Calculated properties

At the r²SCAN level, Y2MgZnPb2 (#71) (spin-paired calculation) shows a formation energy of -0.51 eV per atom.
At the r²SCAN level, NaHoIn7 (#123) shows a formation energy of -0.26 eV per atom.
According to r²SCAN, InAlP2 (Pmc21) has a formation energy of -0.55 eV per atom.
At the r²SCAN level, Mg2Cd (#63) shows a formation energy of -0.08 eV per atom.
According to r²SCAN, TaNb6Bi (Pm-3) has a formation energy of -0.05 eV per atom.
According to r²SCAN, ScZrP (#62) has a formation energy of -1.15 eV per atom.
According to r2SCAN+rVV10, rubidium hexafluoroarsenate (#148) has a formation energy of -2.70 eV per atom.
At the r²SCAN level, Ti6OsSb (Pm-3) shows a formation energy of -0.37 eV per atom.
At the r2SCAN+rVV10 level, KAgTeO3 (R3c) shows a formation energy of -1.11 eV per atom.
According to r2SCAN+rVV10, LiBaBi (P-6m2) has a formation energy of -0.98 eV per atom.
At the PBE level, TiMo (Cmmm) shows a formation energy of -0.08 eV per atom.
At the r²SCAN level, barite-type barium tetrafluoroberyllate shows a formation energy of -3.94 eV per atom.
According to r²SCAN, 1T-tantalum diselenide has a formation energy of -0.91 eV per atom.
According to r2SCAN+rVV10, Bi2IBr (#12) has a formation energy of -0.43 eV per atom.
According to PBEsol, Ir3ZnIn2 (#164) has a formation energy of -0.07 eV per atom.
According to r2SCAN+rVV10, CsYHgTe3 (#63) has a formation energy of -1.20 eV per atom.